Simulation summary

According to r2SCAN+rVV10, SrMo₂O₅(SeO₃)₂ (P1̄) has a formation energy per atom of -1.9 eV/atom.
At the DFT-r2SCAN level, LiGaAs₂O₇ (C2) shows a formation energy per atom of -1.7 eV/atom.
At the DFT-r2SCAN level, calcium dicarbide-III (C2/m) shows a formation energy per atom of -0.1 eV/atom. When CaC2 (I4/mmm) is measured, the formation enthalpy is -62.7 kJ/mol, or -0.217 eV/atom (298 K).
According to DFT-r2SCAN, La3TaO7 (P-1) has a formation energy per atom of -3.6 eV/atom.
At the r2SCAN+rVV10 level, TlDyTe₂ (R3̄m) shows a formation energy per atom of -1.2 eV/atom.
According to r2SCAN+U, CaLaCrSnO6 (Pc) has a formation energy per atom of -2.9 eV/atom.
According to DFT-r2SCAN, Ag₄HgGe₂S₇ (Cc) has a formation energy per atom of -0.3 eV/atom.
According to r2SCAN+rVV10, Sr4As2O (I4/mmm) has a formation energy per atom of -1.9 eV/atom.
According to r2SCAN+U, Rb₂NaMnF₆ (I4/mmm) has a formation energy per atom of -3.0 eV/atom.
According to DFT-r2SCAN, Ag₂MgSnS₄ (I4̄) has a formation energy per atom of -0.7 eV/atom.
At the DFT-r2SCAN level, MgMo2O7 (P21) shows a formation energy per atom of -2.2 eV/atom.
At the DFT-r2SCAN level, Ho₃PON₄ (I4/mcm) shows a formation energy per atom of -2.1 eV/atom.
According to DFT-r2SCAN, AgPF6 (Fm-3m) has a formation energy per atom of -2.4 eV/atom.
At the DFT-r2SCAN level, Sr2Ag2ZrS5 (C2/m) shows a formation energy per atom of -1.6 eV/atom.
At the r2SCAN+rVV10 level, W₃Te₂Se₄ (P6̄m2) shows a formation energy per atom of -0.4 eV/atom.
At the DFT-r2SCAN level, Ba2MoO3F4 (Cc) shows a formation energy per atom of -3.4 eV/atom.
According to DFT-r2SCAN, Cu₂CdSnSe₃S (Cm) has a formation energy per atom of -0.5 eV/atom.
At the DFT-r2SCAN level, ZnBe2Te3 (Cc) shows a formation energy per atom of -0.5 eV/atom.
According to DFT-r2SCAN, Li₅NBr₂ (Immm) has a formation energy per atom of -1.1 eV/atom.
At the DFT-r2SCAN level, LiEu(SO4)2 (P-4n2) shows a formation energy per atom of -2.0 eV/atom.
At the r2SCAN+U level, CoGa(BO₃)₂ (R3̄) shows a formation energy per atom of -2.2 eV/atom.
At the DFT-r2SCAN level, Y₃IrO₇ (Cmcm) shows a formation energy per atom of -2.9 eV/atom.
According to DFT-r2SCAN, Cu3B7O13Cl (F-43c) has a formation energy per atom of -2.1 eV/atom.
At the DFT-r2SCAN level, Mg₄P₆N₁₂Te (I4̄3m) shows a formation energy per atom of -1.0 eV/atom.